RPBE//r2SCAN+rVV10 gives the etch step *Hf + *OH + HCl(g) + H2O(g) → *Hf-Cl + H2O(g) + H2O(g) (HCl turning OH into H2O, with H2O as the proton's relay) on aminated monoclinic HfO2(001), with 3.8 bridging NH2 and 3.8 bridging OH per nm² (1.06 nm² cell) (remark: not checked against measurements; a barrierless path may exist; the surface is metastable, as it has a lower form) a forward activation barrier starting from the adsorbed reactant of 0.20 eV and a saddle-point energy relative to the separated reactants of 0.24 eV.
HSE06-D3(BJ)//r2SCAN+rVV10 with a CCSD(T) cluster correction gives the etch step (*O)3Si(CH3) + H2O(g) → (*O)3Si(OH) + CH4(g) (H2O replacing CH3) on α-cristobalite SiO2(101) surface with 4.9 single silanols/nm² (1.63 nm² cell) (remark: r2SCAN+rVV10 missed its lab check on barriers) an E(TS) − E(adsorbed reactants) of 2.62 eV, a saddle-point energy relative to the separated-reactant asymptote of 1.91 eV and a reverse barrier from the adsorbed products of 3.23 eV.